Simulation summary

formula & space group & system & functional & remark & result \\
\hline
clean α-Al₂O₃(0001) surface & - & surface Al atom (bonded to 3 O, and to N of the adsorbate; 0.3 Å above the adsorbate-free surface's top heavy atom; one of 2 alike) beside intact adsorbed SiMe2(NMe2)2, coverage 0.73 per nm² & r2SCAN on r2SCAN+rVV10 geometries & at best metastable, as a reacted form is lower & Bader charge of Al (ground state) 2.47 e; Bader charge of Al (with the core hole, counting its charge) 2.92 e; range of the initial-state Al 2p3/2 shifts over the like atoms (highest less lowest) 0.05 eV \\
wurtzite AlN & No. 186 & zinc on the aluminum site, charge -1, atom: Al with 4 N at 1.84 to 1.91 Å, 3.1 Å from the defect & DFT (r2SCAN) & - & Bader charge of Al (ground state) 2.41 e; change in the Bader charge of Al (from the perfect crystal) 0.00 e \\